First-principles data

r2SCAN+rVV10 run on OH-terminated amorphous TiO2 (4.1 OH nm⁻²), reaction C3H9OSi* + H2O → C3H10OSi + OH* at a full inhibitor layer of (dimethylamino)trimethylsilane (bound by SiMe3(NMe2) + H* → SiC3H9* + C2H7N; 3.4 per nm²), surface cell area 1.46 nm² (remark: one patch of a glass that a learned potential made) finished: product-state length of the newly formed O–Ti bond = 1.81 Å